DFT results

CuNiF6 (R-3) by r²SCAN -> ΔH_f -1.79 eV/atom
PSI3 (R3m) by optB86b-vdW -> ΔH_f 0.04 eV/atom
FeLiS2 (I-42d) by r2SCAN+rVV10 -> ΔH_f -0.93 eV/atom
anti-Ruddlesden-Popper Ba4Sb2O (I4/mmm) by PBE -> ΔH_f -1.54 eV/atom
BrRb5Te2 (Imm2) by r2SCAN+rVV10 -> ΔH_f -1.27 eV/atom
CoRh2Zn (Fm-3m) by r²SCAN -> ΔH_f -0.21 eV/atom
CrCs2F5Na (I4/mmm) by r2SCAN+U+rVV10 -> ΔH_f -2.92 eV/atom
Pt5Sn (Cmmm) by PBE -> ΔH_f -0.21 eV/atom
IrK2MnO6 (Fm-3m) by PBE -> ΔH_f -1.19 eV/atom
AgC4CuRb2 (P-3m1) by HSE06 -> ΔH_f 0.35 eV/atom
CuNbSi2 (P4/nmm) by r²SCAN -> ΔH_f -0.45 eV/atom
HgSbTe3Tl (Cmcm) by r2SCAN+rVV10 -> ΔH_f -0.20 eV/atom
KBe2(BO3)F2 (potassium fluoroboratoberyllate) (R-3c) by r²SCAN -> ΔH_f -3.04 eV/atom
HfOS (hafnium oxysulfide) (P2_13) by r2SCAN+rVV10 -> ΔH_f -2.85 eV/atom
Cu2Te3Ti (C2/m) by PBE -> ΔH_f -0.41 eV/atom
CaP2Zn2 (P-3m1) by LAK -> ΔH_f -0.85 eV/atom